Simulation summary

crystal & space group & system & method & remark & result & observed \\
\hline
CuGe2As3 & Cc & (110) surface, ending in As over Ge and As & r2SCAN & - & work function 4.88 eV & - \\
CuBSe2 & Pna21 & Si on B's site & DD-RSH-CAM & - & transition level above valence band (+1/-1) 1.66 eV; transition level below conduction band (+1/-1) 1.21 eV & - \\
GaAlN$_{2}$ & P3m1 & Si on the Al site (Si$_{Al}$), optimal growth conditions for forming the defect & r²SCAN with HSE06 band edges & - & formation energy with Fermi level at valence band top (charge +1) -2.27 eV; formation energy with Fermi level at valence band top (charge 0) 1.90 eV & - \\
TiPtSi & Pnma & (100) surface plane, Ti termination above Pt & r2SCAN & - & surface energy 2.42 J/m2 & - \\
δ-TaN & Fm-3m & dilute Rh solute & r2SCAN & it replaces Ta & heat of solution at saturation 2.61 eV; change of volume 4.8 Å³ per solute atom; solute moment 1.4 μB & - \\
Ti$_{2}$TeS$_{3}$ & Pm & - & r²SCAN+rVV10 & - & volume 21.7 Å³/atom & - \\
AgIn2AsTe2 & I-4m2 & (100) surface, ending in AgIn2AsTe2 over AgIn2AsTe2 & r²SCAN+rVV10 & - & tensile surface stress averaged over directions 0.6 N/m & - \\
ruthenium triiodide & R$\bar{3}$ & - & r²SCAN+rVV10 & - & layer net moment 1 μB per formula unit; layer thickness between outermost nuclei 3.06 Å; layer strain when freed 0.6 %; layer spacing in the crystal 6.39 Å; shortest contact between layers 4.03 Å & - \\
BaGa$_{2}$B$_{2}$O$_{7}$ & Cmcm & (111) surface plane, half a plane of O termination above GaB, O, O, half a plane of O and BO, from the bulk band edges & HSE06 & - & electron affinity 2.57 eV & - \\
Cd3BeS4 & P-43m & Cd vacancy & HSE06 & - & transition level above valence band (+2/-1) 1.08 eV; transition level below conduction band (+2/-1) 1.68 eV; transition level above valence band (-1/-2) 1.10 eV; transition level below conduction band (-1/-2) 1.66 eV & - \\
Nb2O2(SO4)3 & Pna21 & C on O's site, site 4a at 0.21 0.47 0.04 & DD-RSH-CAM & - & transition level above valence band (-1/-2) 6.46 eV; transition level below conduction band (-1/-2) 0.63 eV & - \\
hexagonal lanthanum sesquioxide & - & vacancy–H complex (V$_{O}$–H$_{i}$) & HSE06 & the atom fills the vacancy & metastable transition level above valence band (+2/+1) 1.29 eV; metastable transition level below conduction band (+2/+1) 4.02 eV; metastable transition level above valence band (+1/0) 4.90 eV; metastable transition level below conduction band (+1/0) 0.41 eV; metastable transition level above valence band (0/-1) 4.79 eV; metastable transition level below conduction band (0/-1) 0.52 eV & - \\
europium hexaboride & Pm$\bar{3}$m & (100) surface plane, half a plane of Eu termination above B & r2SCAN & - & surface energy 2.59 J/m2 & - \\
chromium germanium carbide MAX phase & - & (10$\bar{1}$0) surface plane, Ge (out of Cr$_{2}$Ge) termination above 2 Cr (out of Cr$_{2}$Ge) and 2 C & r2SCAN & - & moment within spheres of topmost atoms (Cr) 2.37 μB & - \\
Ni$_{3}$Pd$_{7}$ & C2/m & (010) surface plane, Ni$_{3}$Pd$_{7}$ termination above Ni$_{3}$Pd$_{7}$ & r2SCAN & - & outer atoms move out from slab middle (Ni) -0.14 Å; outer atoms move out from slab middle (Pd) 0.05 Å & - \\
In$_{3}$AlSb$_{4}$ & P$\bar{4}$3m & Sb vacancy (V$_{Sb}$) & HSE06 & further charges may be stable & transition level above valence band (+3/+1) 0.07 eV; transition level below conduction band (+3/+1) 0.77 eV; transition level above valence band (+1/-1) 0.61 eV; transition level below conduction band (+1/-1) 0.23 eV & - \\
MnFe$_{2}$Ge$_{2}$ & Pmma & (101) surface plane, Ge termination above Fe & r2SCAN & - & work function 4.47 eV & - \\
2H-moly disulfide & - & Sn on the Mo site (Sn$_{Mo}$) & r²SCAN+rVV10 with HSE06 band edges & - & zero phonon line (hole capture at charge -2) 0.94 eV; relaxation energy (hole capture at charge -2) 0.03 eV; emission peak if radiative (hole capture at charge -2) 0.91 eV; emission width at 300 K (hole capture at charge -2) 0.10 eV & - \\
c-diindium trioxide & - & (110) surface plane, InO$_{2}$ termination above In$_{2}$O$_{2}$, from the bulk band edges & HSE06 & - & electron affinity 4.38 eV & In2O3 (Ia-3): electron affinity = 4.3 eV \\
UTcC$_{2}$ & Pnma & (001) surface plane, C termination above U & r2SCAN & - & surface energy 2.34 J/m2 & - \\
Zn4SeS3 & P-43m & Sm on Zn's site & r²SCAN with HSE06 band edges & 4f levels left out & transition level above valence band (+1/0) 3.00 eV; transition level below conduction band (+1/0) 0.03 eV; transition level above valence band (0/-1) 3.01 eV; transition level below conduction band (0/-1) 0.02 eV & - \\
Al$_{2}$MoO$_{6}$ & P4$_{2}$/mnm & Al self-interstitial (Al$_{i}$), optimal growth conditions for forming the defect & r²SCAN with HSE06 band edges & further charges may be stable & formation energy with Fermi level in mid gap -1.17 eV & - \\
D03 FeCo$_{3}$ & - & Al in dilute solid solution & r2SCAN & it replaces Co & heat of solution at saturation -0.01 eV; change of volume 1.5 Å³ per solute atom & - \\
wurtzite GaSb & P63mc & Fe on Ga's site & r²SCAN+rVV10 with HSE06 band edges & - & unpaired electrons (charge 0) 5; unpaired electrons (charge -1) 4 & - \\
BiInO3 & Pna21 & Bi vacancy, in the growth that favours it most & r²SCAN with HSE06 band edges & - & formation energy with Fermi level at valence band top (charge -3) 6.88 eV & - \\
MnIrSi & Pnma & (101) surface plane, MnSi termination above Mn & r2SCAN & - & outer atoms move out from slab middle (Mn) -0.15 Å; outer atoms move out from slab middle (Si) 0.03 Å & - \\
Sm3InS6 & Pnnm & (100) surface, ending in half a plane of S over S, from the bulk band edges & HSE06 & 4f levels left out & ionization energy 6.37 eV & - \\
Ti$_{2}$Ir$_{2}$BiAs & Pm & Ti vacancy (V$_{Ti}$), 1b position, fractional coordinates 0.61, 0.5, 0.88 & r²SCAN with HSE06 band edges & further charges may be stable & zero phonon line (electron capture at charge -3) 0.68 eV; relaxation energy (electron capture at charge -3) 0.07 eV; emission peak if radiative (electron capture at charge -3) 0.61 eV; emission width at 300 K (electron capture at charge -3) 0.14 eV & - \\
Fe$_{0.5}$Ni$_{0.5}$B & Cmcm & configurationally random alloy & r2SCAN & - & mean sizes of spin moments in atomic spheres (Fe) 1.73 μB & - \\
Gd2Ir3Al9 (100) surface & Cmcm, #63 & GdIrAl2-terminated, with Al beneath & r2SCAN & - & outer atoms move out from slab middle (Gd) 0.10 Å; outer atoms move out from slab middle (Al) 0.02 Å; outer atoms move out from slab middle (Ir) -0.16 Å & - \\
CaFe2O4-type BaLa$_{2}$O$_{4}$ & - & K on the Ba site (K$_{Ba}$), optimal growth conditions for forming the defect & r²SCAN with HSE06 band edges & further charges may be stable & formation energy with Fermi level at valence band top (charge -1) 1.80 eV & - \\
MgCd$_{3}$O$_{4}$ & P$\bar{4}$3m & Mg vacancy (V$_{Mg}$), optimal growth conditions for forming the defect & r²SCAN with HSE06 band edges & further charges may be stable & formation energy with Fermi level at valence band top (charge +3) 2.40 eV; formation energy with Fermi level at valence band top (charge +2) 2.82 eV; formation energy with Fermi level at valence band top (charge +1) 3.71 eV; formation energy with Fermi level at valence band top (charge 0) 4.94 eV; formation energy with Fermi level at valence band top (charge -1) 6.41 eV; formation energy with Fermi level at valence band top (charge -2) 7.17 eV & - \\